DFT results

Compound  Case  Theory  Remark  Result
clean Si(001)-2×1 having a lone arsenic atom in the subsurface position just under the site  reaction SiH4(g) → SiH3* + H* (dissociative adsorption) at the two atoms of one dimer (bare Si and bare Si), 2.36 nm² cell  r2SCAN+rVV10  -  zero-point correction to the activation barrier (from the adsorbed state) -0.02 eV; zero-point correction to the transition-state energy (relative to the separated reactants) 0.02 eV; zero-point correction to the adsorption energy before reaction 0.04 eV; zero-point correction to the reaction energy (from the separated reactants to the product) 0.06 eV
InP  Si dopant on a P site, net spin 1 μB at charge 0 and 0 μB at charge -1  DFT-HSE06  from an extrapolated curve; such barriers missed their lab check, and real ones can be far lower  Marcus capture barrier (electron capture at charge 0) 1.86 eV; classical capture barrier from the configuration-coordinate curves (hole capture at charge -1) 0.02 eV; Marcus capture barrier (hole capture at charge -1) 0.01 eV
Al2O3(0001) (α phase, clean surface)  C atom (bonded to 3 H and N; one of 4 alike) of intact adsorbed Zr(NEtMe)4, coverage 0.73 per nm²  HSE06 ΔSCF on r2SCAN+rVV10 geometries  not checked against measurements  core-level C 1s binding-energy shift (relative to C bonded to 3 H and N in gaseous Zr(NEtMe)4) -0.22 eV
the gas-phase reaction MoOF4 + SiF(OH)(OSiH3)2 → Mo(OSiF(OSiH3)2)(OH)F4  second reactant: a molecular model of a silanol beside a fluoride; surface modeled: silica  ωB97X-D3(BJ)  -  reaction entropy at 298 K and 1 bar -204.5 J/(mol K); zero-point contribution to the reaction enthalpy 7.4 kJ/mol